| formula | symmetry | method | remark | mean electron mass [electron masses] |
|---|---|---|---|---|
| Rb2PI5 | #107 | rMGGAC | - | 0.61 |
| CaB2SiS6 | #1 | DFT-PBEsol | - | 0.45 |
| Ca2SrBr6 | #189 | DFT (r2SCAN) | - | 0.61 |
| YNbO4 | #13 | DFT-PBEsol | - | 1.84 |
| BeAuVO4 | #82 | DFT-PBEsol | doubtful | 1.05 |
| Cs2AlCl5 | P4/mmm | PBEsol+D3(BJ) | - | 0.67 |
| HfSn2GeO8 | Cmm2 | DFT (r2SCAN) | - | 0.29 |
| Ga2AlP2Sb | Cm | DFT-PBEsol | - | 0.23 |
| Ag6AsPS8 | Pm | DFT-PBEsol | - | 0.16 |
| ZrSi4C5 | #82 | DFT-PBEsol | - | 0.80 |
| AgAuAlAsS4 | P1 | DFT-PBEsol | - | 0.53 |
| BaGa2O4 | #88 | hybrid DFT (HSE06) | - | 0.33 |
| BiSbV2O8 | #3 | DFT-PBEsol | - | 1.20 |
| ZnSnS3 | #148 | DFT-PBEsol | - | 0.14 |
| YClIBr | #5 | rVV10 | - | 1.24 |
| ordered Cs0.5Rb1.5S | #115 | DFT (LDA) | - | 0.32 |
| CdMg2SO2 | #8 | DFT (r2SCAN) | - | 0.25 |
| ordered Mg0.5Cd0.25Zn0.25Se | #38 | DFT (LDA) | - | 0.13 |
| Zn2TiPbO6 | #146 | N12 | doubtful | 0.49 |
| Sr4PBiO | #107 | DFT-PBEsol | - | 0.23 |
| AgAlSiS4 | #82 | DFT (LDA) | - | 0.68 |
| YGaN2 | #115 | DFT-PBEsol | - | 0.22 |
| GaAl6BN8 | #216 | DFT (r2SCAN) | - | 0.43 |
| CsKHgSe2 | I-4m2 | MS1 | - | 0.16 |